Calculations on a neutral Li interstitial (Li_i) in K2ZnO2 in Ibam (30-atom simulation cell, with respect to the elemental phases) with vdW-DF3-opt2 (remark: doubtful: it includes the strain energy of another functional's geometry) yield a formation energy of 1.18 eV.

Calculations on a neutral H interstitial (H_i) in AgCu6In in P-6m2 (24-atom simulation cell, with respect to the elemental phases) with r²SCAN yield a formation energy of 0.37 eV.

With r²SCAN, we obtain for a neutral Ir-on-W antisite (Ir_W) in W2IrCo in P4/mmm (32-atom simulation cell, with respect to the elemental phases) a formation energy of -0.10 eV.

Calculations on a neutral vacant C site (Va_C) (site 1 of 2) in Si5C3 in I-42m (C-rich limit, 40-atom supercell) with PET-OMat-S (machine-learned potential) yield a formation energy of 2.67 eV.

With GGA-PBEsol, we obtain for a neutral Ni-on-Co antisite (Ni_Co) in CoNi5Si6 in Pmm2 (48-atom simulation cell, with respect to the elemental phases) a formation energy of 0.01 eV.

Calculations on a neutral Al interstitial in InAl3N4 in Amm2 (32-atom cell, from the pure elements) with r²SCAN+rVV10 (remark: doubtful: it includes the strain energy of another functional's geometry) yield a formation energy of 6.10 eV.

With HSE, we obtain for a neutral Y vacancy in Y2Pt2Bi in P4/mbm (30-atom cell, from the pure elements) (remark: doubtful: it includes the strain energy of another functional's geometry) a formation energy of 4.21 eV.

With PET-OMat-S (machine-learned potential), we obtain for a neutral vacant Ge site (Va_Ge) (site 1 of 2) in ordered Ge0.25Si0.75 in P-4m2 (Si-rich limit, 48-atom supercell) (remark: doubtful: a label or description may not fit the structure that was computed) a formation energy of 2.75 eV.

Calculations on a neutral vacant Al site (Va_Al) (next to 6 Al, 3 Ga and 3 Zn) in Zn2Ga2Al3 in P-1 (28-atom simulation cell, with respect to the elemental phases) with r²SCAN yield a formation energy of 0.29 eV.

Calculations on a neutral vacant O site (Va_O) (site 1 of 4) in MgV3O4F4 in Pm (24-atom simulation cell, with respect to the elemental phases) with GGA-PBEsol yield a formation energy of 5.90 eV.

Calculations on a neutral P vacancy in Al2PAs in C2/m (32-atom cell, from the pure elements) with GGA-PBEsol yield a formation energy of 1.88 eV.

Calculations on a neutral Zn-on-Cd antisite (site 1 of 3) in Cd3Zn4O7 in R3m (42-atom cell, from the pure elements) with GGA-PBEsol yield a formation energy of -1.05 eV.

With HSE, we obtain for a neutral vacant Pb site (Va_Pb) (next to 3 S and 3 Te) in Pb3S2Te in P-1 (24-atom simulation cell, with respect to the elemental phases) (remark: doubtful: it includes the strain energy of another functional's geometry) a formation energy of 2.43 eV.

Calculations on a neutral vacant Fe site (Va_Fe) (next to 4 Fe, 6 Ni and 2 Pd) in Fe6PdNi5 in Cmmm (36-atom simulation cell, with respect to the elemental phases) with GAM (remark: doubtful: it includes the strain energy of another functional's geometry) yield a formation energy of 2.18 eV.

With PET-OMat-S (machine-learned potential), we obtain for a neutral Ge-on-Si antisite (Ge_Si) (next to 5 Si and 5 W) in W3GeSi5 in Fmm2 (27-atom simulation cell, with respect to the elemental phases) a formation energy of 0.72 eV.

Calculations on a neutral As interstitial in As10Te3 in R-3m (52-atom cell, As-rich) with PET-MAD-S 1.6 (machine-learned potential) (remark: doubtful: it includes the strain energy of another functional's geometry) yield a formation energy of 2.32 eV.

Calculations on a neutral Ta vacancy (next to 2 Mo, 6 Ta and 6 W) in Ta5W5Mo2 in C2/m (36-atom cell, from the pure elements) with rev-vdW-DF2 (remark: doubtful: it includes the strain energy of another functional's geometry) yield a formation energy of 4.40 eV.

Calculations on a neutral Li interstitial (Li_i) in BaMg2As2 in I4/mmm (45-atom simulation cell, with respect to the elemental phases) with GGA-PBEsol (remark: doubtful) yield a formation energy of 0.93 eV.

With r²SCAN, we obtain for a neutral vacant Co site (Va_Co) (next to 12 Co) in TiCo7 in Fm-3m (Ti-rich limit, 32-atom supercell) (remark: doubtful) a formation energy of 1.98 eV.

With r²SCAN+D3(BJ)-ATM, we obtain for a neutral vacant Ba site (Va_Ba) in Ba2IrO4 in P4/mmm (28-atom simulation cell, with respect to the elemental phases) (remark: not the ground state; doubtful: it includes the strain energy of another functional's geometry) a formation energy of 6.77 eV.

Calculations on a neutral vacant Ca site (Va_Ca) in CaMg2Rh in Pnma (32-atom simulation cell, with respect to the elemental phases) with PET-OMat-S (machine-learned potential) yield a formation energy of 1.98 eV.

Calculations on a neutral Mg-on-Ca antisite (Mg_Ca) in Rb2CaMgSb2 in P-4m2 (24-atom simulation cell, with respect to the elemental phases) with r²SCAN yield a formation energy of 0.85 eV.

With GGA-PBEsol, we obtain for a neutral vacant Sb site (Va_Sb) (10-fold site) in Hf5Sb3 in Fmmm (Hf-rich limit, 32-atom supercell) a formation energy of 3.62 eV.

Calculations on a neutral Al-on-Y antisite (Al_Y) in YSc2Al3N6 in P-3m1 (48-atom simulation cell, with respect to the elemental phases) with optB88-vdW (remark: doubtful: it includes the strain energy of another functional's geometry) yield a formation energy of 0.81 eV.

Calculations on a neutral Si vacancy (next to 2 Si, 2 Ti, 4 V and 3 Zr) in Zr3Ti3V4Si6 in Amm2 (32-atom cell, from the pure elements) with r²SCAN yield a formation energy of 3.86 eV.

With SG4, we obtain for a neutral H interstitial (H_i) in Cu9ZnGa2 in P4/mmm (48-atom simulation cell, with respect to the elemental phases) (remark: doubtful: it includes the strain energy of another functional's geometry) a formation energy of 0.38 eV.

Calculations on a neutral Ba-on-Ga antisite (Ba_Ga) (site 2 of 5) in ordered BaIn0.5Ga3.5 in P-4m2 (30-atom simulation cell, with respect to the elemental phases) with SevenNet-0 (machine-learned potential) yield a formation energy of 0.68 eV.

With GGA-PBEsol, we obtain for a neutral vacant Zn site (Va_Zn) in Zn3Ga5 in R-3m (Ga-rich limit, 32-atom supercell) a formation energy of 0.34 eV.

Calculations on a neutral vacant Zn site (Va_Zn) in ordered Zr0.5Ti0.5Zn2 in F-43m (24-atom simulation cell, with respect to the elemental phases) with SevenNet-l3i5 (machine-learned potential) yield a formation energy of 1.32 eV.

With PET-MAD-S 1.6 (machine-learned potential), we obtain for a neutral H interstitial (H_i) in MgHf12Al3 in P4/mmm (32-atom simulation cell, with respect to the elemental phases) a formation energy of -0.72 eV.

Calculations on a neutral vacant Pd site (Va_Pd) in Y2Pd2Ga3 in C2/m (28-atom simulation cell, with respect to the elemental phases) with GGA-PBEsol yield a formation energy of 2.12 eV.

With OFR2, we obtain for a neutral Rh interstitial (Rh_i) in Ca2RuRh3Si4 in P-4m2 (30-atom simulation cell, with respect to the elemental phases) (remark: doubtful: it includes the strain energy of another functional's geometry) a formation energy of 1.20 eV.